Calculated properties

orthorhombic F6Hg2TlW (Immm, no. 71); HSE; electronic density of states near the Fermi level (within about 0.4 eV): 0.299 states/eV per atom
hexagonal La3Sb5Zr (P63/mcm, no. 193), neutral La monovacancy, 36-atom cell; r2SCAN+rVV10; electronic density of states near the Fermi level (within about 0.4 eV): 0.415 states/eV per atom
TaCo6Al (P-6m2), neutral Ta-on-Co antisite (site 1 of 2), 24-atom cell; r2SCAN+rVV10; electronic density of states near the Fermi level (within about 0.4 eV): 0.907 states/eV per atom; spin polarization around the Fermi energy: -49.03 %; net spin magnetisation per cell: 16.88 Bohr magnetons; maximum local spin moment: 1.395 Bohr magnetons
orthorhombic B4Co4Fe3Ni (Amm2, no. 38); DFT-LDA; electronic density of states near the Fermi level (within about 0.4 eV): 1.047 states/eV per atom; spin polarization around the Fermi energy: -28.78 %; maximum local spin moment: 1.826 Bohr magnetons